- SnPbGe₄ [Cm]: vdW-DF-cx (remark: doubtful: it includes the strain energy of another functional's geometry) enthalpy of mixing ΔH_mix from the Imma end members SnGe₂ and PbGe₂ 11.07 meV per atom